First-principles data

Q: What does r2SCAN meta-GGA give for La2Ag4Ga3Al (P-4m2)?
A: The real permittivity ε′ at 633 nm is -7.9 and the imaginary part of the dielectric function at 633 nm is 16.

Q: What does r2SCAN meta-GGA give for β-NiLaSb3?
A: The real permittivity ε′ at 633 nm is -0.21 and the imaginary part of the dielectric function at 633 nm is 17.

Q: What does r2SCAN meta-GGA give for Ca3Pt8As (R3m)?
A: The real permittivity ε′ at 633 nm is -0.99 and the imaginary part of the dielectric function at 633 nm is 20.

Q: What does r2SCAN meta-GGA give for Ni9Co2Fe (P4/mmm)?
A: The real permittivity ε′ at 633 nm is -13 and the imaginary part of the dielectric function at 633 nm is 27.